DFT results

- D022 Al3Hf(112) with one adsorbed C atom per cell, simulation cell covering 116 Å² of surface: PBEsol + SOC + Boltzmann transport (remark: the same calculation in r2SCAN missed its lab check on pure metals) surface diffuseness 1 − p (0 = fully specular) 0.909, dρ/d(1/t) per surface in the thick-film limit, averaged over transport directions 24.31 μΩ cm nm, excess resistivity × film thickness per surface, thick-film limit, for current flow along [11-1] 30.22 μΩ cm nm, excess resistivity × film thickness per surface, thick-film limit, for current flow along [1-10] 18.40 μΩ cm nm, per-defect diffuse scattering cross section 22.2 Å², Δ(ρd) at 1 defect/nm², relative to the clean surface 5.92 μΩ cm nm
- β-phase Si3N4(0001) with surface group densities of 6.0 nm⁻² (NH2) and 6.0 nm⁻² (NH), reaction N-Si(SiCl3)Cl2* + NH3 → N-Si(SiCl3)Cl(NH2)* + HCl (co-reactant's ligand exchange; following N-H* + Si2Cl6 → N-Si(SiCl3)Cl2* + HCl; the grafted Si is bonded to one NH of the surface; SiCl3 = trichlorosilyl), periodic surface cell, 1.50 nm²: transition-state theory on RPBE//r²SCAN+rVV10 (remark: r2SCAN+rVV10 missed its lab check on barriers; the products lie above the transition state; the saddle may be that of another motion) log10(rate/s⁻¹) per free site from the gas at 1 Torr, 100 °C -5.7, log10(rate/s⁻¹) per free site from the gas at 1 Torr, 200 °C -3.9, log10(rate/s⁻¹) per free site from the gas at 1 Torr, 300 °C -2.7, log10(rate/s⁻¹) per free site from the gas at 1 Torr, 400 °C -1.9
- vacuum-separated ZrO2 (100) slab containing 4 cation layers and constructed from the monoclinic structure (space group P21/c), no adsorbates: one-shot HSE06 on r²SCAN+rVV10 orbitals and geometries (remark: this method missed its lab check; the k-mesh can miss a band edge) mean bulk-based ionization potential (IP) of the top and bottom surfaces 8.51 eV
- half-Heusler LiInSn: DFT-r2SCAN unit-cell edge length a 6.713 Å; vs observed: a = 6.676 Å (MgAgAs type)
- the reaction Al(N(CH3)2)3F* → Al(N(CH3)2)2F* + N(CH3)2* on Al-terminated RuAl(100): harmonic transition-state theory on RPBE//rev-vdW-DF2 log10(k_f/s⁻¹) at 200 °C 8.0, log10(k_f/s⁻¹) at 300 °C 8.9, log10(k_f/s⁻¹) at 400 °C 9.5, log10 of the reverse reaction rate per site in s⁻¹ at unit coverages and 300 °C 2.2
- gas-phase dissociation ZnMe(SiH3)⁺ → Zn(SiH3)⁺ + CH3: ωB97M-V//ωB97X-D3(BJ) (remark: not checked against measurements) E_diss at 0 K 1.19 eV
- tungsten (space group Im-3m, cubic), under uniaxial tension along [221], all other stress components relaxed: DFT-r2SCAN (remark: this method missed its lab check) tensile σ_ideal (first true-stress peak) 44.2 GPa, ideal strength normalized by Young's modulus 0.107
- reduced-density amorphous InGaZnO4 (ρ = 5.53 g cm⁻³), O atom (neighbours Zn at 1.84 Å (which has 4 O), Zn at 1.87 Å (4 O), In at 2.11 Å (5 O)), defect-free, melt-quenched sample 3, broadened by 1 eV, energy scale aligned to the experimental peak of ZnO: r²SCAN with half a core hole (remark: such values missed their lab check; a learned potential made the glass) O K-edge XAS peak position (5th of 5 peaks) 547.2 eV
- an adatom of Cu on free-standing monolayer h-BN: DFT-HSE06 (remark: such values missed their lab check) charge-state transition level (1+/0) referenced to the VBM 1.42 eV, ε(+1/0) − E_vac -5.15 eV, charge-state transition level (0/1−) referenced to the VBM 4.72 eV, ε(0/-1) − E_vac -1.85 eV
- first transition state in the aqueous cleavage of the Si-C bond of Si(OSiH3)(OH)2-CH3 (a cluster model of a low-k organosilicate) by F⁻, 3 further explicit waters, etchant at 1 mol/L, associative path; at this point: Si-F forms: ωB97M-V/SMD//B3LYP-D4 Si-C Wiberg bond order (bond to the leaving group) 0.80, intrinsic atomic orbital partial charge on the central silicon atom 1.81 e, q_IAO(leaving C) -0.92 e, Wiberg bond index of the forming Si–F bond 0.19
- reaction W(N(CH3)2)* + H* → W* + HN(CH3)2* on Si-terminated tetragonal WSi2(112): rev-vdW-DF2 (remark: this method puts whole depositions too far uphill) reaction energy at infinite separation of the adsorbed species 1.08 eV
- gas-phase reaction TeCl(hmds) → TeCl + hmds, hmds: bis(trimethylsilyl)amido: ωB97M(2)//PBE0-D3(BJ) (remark: not checked against measurements; spin-orbit coupling is treated only roughly) ΔH_diss(298 K) of the bond 267.9 kJ mol⁻¹
- LaPd2Ge2 (space group I4/mmm, tetragonal), r2SCAN-relaxed structure: DFT-PBEsol ρλ along the a axis at constant λ 15.3 ×10⁻¹⁶ Ω m², (ρ₀λ)_c, constant mean free path 8.76 ×10⁻¹⁶ Ω m², ρ×λ figure of merit (constant mean free path, from the isotropic average of the conductivity tensor) 12.2 ×10⁻¹⁶ Ω m²
- 4-layer stack of H-MoTe2 in AbA CaC AbA BcB stacking, registry given bottom first, anions in caps: rev-vdW-DF2 with spin-orbit coupling (remark: not checked against measurements) V_2 − V_1 (mean electrostatic potential at each layer's atoms, layers numbered from the bottom) 62.2 mV, V_3 − V_2 (mean electrostatic potential at each layer's atoms, layers numbered from the bottom) -56.1 mV, V_4 − V_3 (mean electrostatic potential at each layer's atoms, layers numbered from the bottom) -65.3 mV
- CaPd5 (space group P6/mmm, hexagonal), r2SCAN-relaxed structure: DFT-r2SCAN ballistic conductance per unit area across the (0001) plane 0.902 ×10¹⁵ S/m², ballistic conductance per unit area across the (10-10) plane 0.616 ×10¹⁵ S/m², ballistic conductance per unit area across the (11-20) plane 0.631 ×10¹⁵ S/m², ballistic conductance per unit area across the (10-11) plane 0.866 ×10¹⁵ S/m²
- ordered Hf0.5Zr0.5O2 (space group Pc, monoclinic), Co_Hf, total spin moment of 4 μB in the -1 charge state and 3 μB in the -2 charge state: HISS (remark: such values missed their lab check) FWHM at 0 K of the luminescence from electron capture by a centre of charge -1 0.60 eV
- titanium nitride (space group Fm-3m, cubic): DFT-r2SCAN ΔH_f -1.93 eV per atom; vs observed: formation enthalpy = -338 kJ/mol, or -1.75 eV/atom (cubic, 298 K)
- beta-gallium(III) oxide, Ti_Ga-O_i complex, lowest-energy configuration for each charge state: DFT-HSE06 (remark: the pair may not be bound; the supercell may bias an open shell's anisotropy; not checked against measurements) lowest eigenvalue of the elastic dipole tensor in charge state +2, with the Fermi level at the VBM (positive for lattice expansion) 7.7 eV, middle principal elastic dipole moment at charge +2, Fermi level at VBM (sign convention: positive expands the crystal) 12.1 eV, P_1 in the +2 charge state for E_F = E_v (elastic dipole principal values ordered P_1 ≥ P_2 ≥ P_3, positive for dilatation of the crystal) 12.6 eV
- silica (space group P3_121, trigonal), alpha-quartz form, [10-1-1] tensile test, cell otherwise relaxed: HSE06 on r²SCAN geometries (remark: the same calculation in r2SCAN missed its lab check; the functionals may not fail in the same way; the indices depend on the axes' setting, which may be turned 180° about c from the usual one) ideal tensile strength (ITS) estimate at the critical strain from r2SCAN 3.61 GPa
- bare Mo(110), inhibitor layer of ethanethiol (bound by EtSH → C2H5S* + ½ H2), 1.54 nm² cell: RPBE//r²SCAN+rVV10 (remark: r2SCAN+rVV10 missed its lab check on layers' densities and losses) maximum coverage before sites run out or added molecules gain over 2.0 eV less than the first 5.9 molecules per nm²
- process e⁻ + WCl5(SH) → WCl5 + SH⁻ (dissociative attachment, gas phase): r²SCAN-D4//ωB97X-D3(BJ) (remark: not checked against measurements) reaction threshold energy from thermochemistry at 0 K -0.60 eV
- alpha-Al2O3 (space group R-3c), Si on Al's site next to a vacancy of Al, charge +1, spin 3/2, about C3 symmetry, nucleus: O with 4 Al at 1.85 to 2.03 Å, 2.74 Å from the atom with the most spin, mean of 3 alike: PBEsol on HSE06 geometries (remark: the ground state is unsure) isotropic ¹⁷O hyperfine constant A_iso -0.54 MHz, ¹⁷O axial hyperfine parameter b with A∥ = a + 2b -1.65 MHz, oxygen-17 quadrupole coupling constant (QCC) 1.65 MHz, spin-up minus spin-down electron count in the atom's Voronoi cell 0.032 electrons
- dissociation of adsorbed CH3N(CH3)CH2C(CH2)O into adsorbed CH3N(CH3)CHC(CH2)O and H on Cu(111): harmonic transition-state theory on RPBE//rev-vdW-DF2 log10(k_f/s⁻¹) at 200 °C 9.0, log10(k_f/s⁻¹) at 300 °C 10.0, log10(k_f/s⁻¹) at 400 °C 10.7, log10 of the reverse reaction rate per site in s⁻¹ at unit coverages and 300 °C 10.4
- (2×1) phase of Cl-capped Si(001), reaction BH3(g) + Cl* → BH2* + HCl(g) (exchange with a surface group; the two bonds swap partners) at a surface Ge atom next to Si, slab area 2.36 nm² per cell: HSE06-D3(BJ)//r²SCAN+rVV10 (remark: not checked against measurements) pre-reaction adsorption energy (negative = energetically favorable) -0.34 eV, energy of the separated products relative to the separated reactants 0.36 eV, energy of reaction with all products still adsorbed, relative to the isolated reactants -0.13 eV, volatile by-product desorption energy 0.50 eV
- gas-phase dissociative electron attachment e⁻ + Ga(NEt2) → Ga⁻ + NEt2: r²SCAN-D4//ωB97X-D3(BJ) (remark: not checked against measurements; an atom's spin-orbit lowering may be too small) reaction threshold energy from thermochemistry at 0 K 2.55 eV
- single gas-phase pair of neutral Mn and Zn atoms, Φ = V/V_C, with V_C the bare-nucleus Coulomb repulsion, lowest electronic state found: scalar-relativistic r²SCAN (remark: not checked against measurements) screening function at an interatomic distance of 0.6 Å 0.0353, screening function at an interatomic distance of 0.7 Å 0.0237, screening function at an interatomic distance of 0.8 Å 0.0165, screening function at an interatomic distance of 0.9 Å 0.0117, screening function at an interatomic distance of 1 Å 0.00819, screening function at an interatomic distance of 1.1 Å 0.00577
- cluster of 3 Al atoms on Si(111) terminated by a single H on each top Si atom, adsorbed without reacting with the surface: r²SCAN+rVV10 (remark: this method missed its lab check; rests on an intact structure that is metastable against reacting with the surface; the flat form may be barely stable, or a saddle; the flat form isn't level) energy of the heaped or upright form less the flat-lying form -0.13 eV
- (001)-oriented polar orthorhombic Hf0.5Zr0.5O2 (space group Pca2_1) between short-circuited (110)-oriented tungsten electrodes, 8 cation planes thick, ordered alloy, bcc W strained to fit the film, abrupt single-domain model, polarization counted from cubic fluorite, with 1/6 O removed for each outermost cation at its top interface, polarized toward the top interface: r²SCAN+rVV10 (remark: not checked against measurements) electron barrier shift ΔΦ_e at the upper interface (nonstoichiometric minus stoichiometric) -0.15 eV
- hydrogenation of the surface acac ligand to Hacac* by CH3OH*, leaving CH3O*, on Rh(111), Hacac: acetylacetone (enol), acac: acetylacetonate: harmonic transition-state theory on RPBE//rev-vdW-DF2 log10 of the reverse reaction rate per site in s⁻¹ at unit coverages and 300 °C 9.7
- CaBe2Ge2-type SrPt2As2, r2SCAN-relaxed structure: PBEsol + Boltzmann transport with a constant mean free path (remark: the same calculation in r2SCAN missed its lab check; so anisotropic that a polycrystal's value can lie far from the mean) normal Hall coefficient at 295 K (low field along a, negative for n-type conduction) 4.65 ×10⁻¹⁰ m³/C, low-field ordinary Hall coeff. (295 K, B ∥ c, n-type negative) -1.54 ×10⁻¹⁰ m³/C, 295 K ordinary Hall coeff. (low field, avg. over directions, − for electrons, + for holes) 2.59 ×10⁻¹⁰ m³/C
- bare Ru(0001) slab, C atom (bonded to H, 2 C and Hf; one of 9 alike) of intact adsorbed HfCp2Cl2, coverage = 0.99/nm2: RPBE ΔSCF on r²SCAN+rVV10 geometries (remark: not checked against measurements; at best metastable, as a reacted form is lower) core-level C 1s binding-energy shift (relative to C bonded to H, 2 C and Hf in gaseous HfCp2Cl2, after adding the adsorbate-free surface's work function) -0.83 eV
- nickel monoaluminide (space group Pm-3m, cubic), freestanding [111]-oriented nanowire, 0.65 nm in diameter,, periodic Al7Ni7 cell of 14 atoms, current parallel to the wire, at 300 K: PBEsol on rescaled r²SCAN geometries (remark: not checked against measurements) ballistic-limit conductance (chemical potential shift Δμ = -0.2 eV) 4.99 G₀, ballistic-limit conductance (chemical potential shift Δμ = -0.1 eV) 4.99 G₀, ballistic-limit conductance (chemical potential shift Δμ = +0.1 eV) 6.04 G₀, ballistic-limit conductance (chemical potential shift Δμ = +0.2 eV) 7.34 G₀